## YAg2P2 [I4/mmm]
PBEsol results
B0: 106 GPa